First-principles data

compound, symmetry, case, functional, result, measured
Mn-Os compound Mn5Os3, Cmmm, -, r2SCAN meta-GGA, calculated band gap 0.00 eV, -
thulium oxide, Ia-3, -, r2SCAN meta-GGA, density 9.15 g/cm³; energy above competing phases -627 meV/atom, density = 8.77 g/cm³ (cubic)
Sc6FeAs2, P-62m, (10-10) surface, r2SCAN meta-GGA, surface energy 0.98 J/m2, -
BaSm2NiO5, Immm, -, r2SCAN+U, bulk modulus 138 GPa, -
lithium scandium selenide (Li3Sc5Se8), R-3m, -, r2SCAN+rVV10, shear modulus 44.9 GPa; Young's modulus 109 GPa, -
ordered CdGeSb1.5P0.5, C2, -, r2SCAN+rVV10, magnetic moment 0.00 μB/atom, -
manganese iron germanide (MnFeGe), P-3m1, (0001) surface plane, r2SCAN meta-GGA, work function 3.68 eV, -
hafnium niobium boride (HfNb2B4), Immm, -, "r2SCAN+DMFT at 600 K with a fixed double counting, paramagnetic", paramagnet's gap by DMFT 0.0 eV; mass enhancement by DMFT 1.05; instantaneous local moment by DMFT 1.678 μB, -
thallium iron oxide (Tl3FeO6), R-3, -, HSE06 hybrid DFT, formation energy -0.84 eV/atom, -
lithium thallium gallium fluoride (LiTl2GaF6), Fm-3m, -, AFQMC on cohesion (against r2SCAN), correction by AFQMC to the cohesive energy 0.02 eV per atom, -
zinc-blende cobalt(II) oxide, -, -, r2SCAN meta-GGA, largest atomic moment 2.29 μB; magnetisation 0.00 T; lead of parallel spins over the best other order -139 meV per magnetic atom, "CoO (rock salt, Fm-3m): ordered moment = 3.8 μB (for Co)"
selenium dioxide, P4_2/mbc, -, HSE06 hybrid DFT, calculated band gap 5.07 eV, -
Ti6SiN4, Cmcm, -, r2SCAN meta-GGA, shear modulus 133 GPa; Young's modulus 333 GPa, -
Ti-Pd-In compound Ti6PdIn, Pm-3, (201) surface plane, r2SCAN meta-GGA, surface energy 1.93 J/m2, -
scandium nickel silicide (Sc3NiSi3), C2/m, -, r2SCAN meta-GGA, volume 16.7 Å³/atom, -
Ti9O2N4, P-3c1, -, r2SCAN meta-GGA, bulk modulus 231 GPa, -
elpasolite Rb2KGaF6, Fm-3m, -, the RPA on formation and cohesion (on r2SCAN's orbitals), formation energy by the RPA -3.03 eV per atom, -
vanadium copper antimonide (V2Cu3Sb4), P6_3/mmc, -, r2SCAN meta-GGA, density 7.73 g/cm³; energy above competing phases 37 meV/atom; cohesive energy 3.56 eV/atom; states at Fermi level 0.28 per eV per atom, -
HfSnF6, Fm-3m, -, r2SCAN meta-GGA, volume 21.3 Å³/atom, -
Sc4TeS3, Cmmm, no spin, r2SCAN meta-GGA, shear modulus 52.4 GPa; Young's modulus 132 GPa, -
Pa-Pd-Sn compound PaPd2Sn, Fm-3m, (110) surface plane, r2SCAN meta-GGA, surface energy 1.28 J/m2, -
La-Mn-Sn compound La3Mn4Sn4, Immm, (011) surface plane, r2SCAN meta-GGA, surface energy 0.90 J/m2, -
magnesium tetraboride, Pnma, -, r2SCAN meta-GGA, formation energy -0.18 eV/atom, "formation enthalpy = -25.1 kcal/mol (298 K, high-temperature equilibrium)"
Tl2B2Se7, C2/c, -, HSE06+D3, calculated band gap 2.04 eV, -
Rb4As2S5, Cc, -, r2SCANh, calculated band gap 3.05 eV, -
ordered Mg0.25Zn0.75S, P-43m, -, r2SCAN meta-GGA, formation energy -1.14 eV/atom, -
GaOF, Pnma, -, optB86b-vdW, magnetic moment 0.00 μB/atom, -
ordered Hg0.4Cd0.6Se0.2S0.8 (031), Imm2, -, r2SCAN meta-GGA, surface energy 0.41 J/m2, -
CaLaAlO4, I4mm, -, r2SCAN meta-GGA, density 5.30 g/cm³; energy above competing phases 29 meV/atom; cohesive energy 6.47 eV/atom, -
LiNi3AlO5, C2/m, -, r2SCAN+U, magnetic moment 0.00 μB/atom, -
InSiS3, P-31m, -, HSE06 hybrid DFT, calculated least direct gap 2.91 eV; calculated band gap with spin-orbit coupling 2.23 eV, -
cubic K2LiAlF6, -, -, HSE06 hybrid DFT, calculated least direct gap 10.22 eV, -